DFT results

We ran PET-OMat-S (machine-learned potential) on Ti3CN2 in Immm (remark: without LO-TO splitting) and found that its highest-frequency Γ mode without LO–TO splitting is 650 cm-1.